Task: estimate the PBEsol result for InAlN2 (P3m1) (+2% biaxial strain in the (11-20) plane) (remark: doubtful).
Answer: static relative permittivity 11.6

Q: What does PBEsol give for HfSnO4 (I41/amd)?
A: The static relative permittivity is 26.8.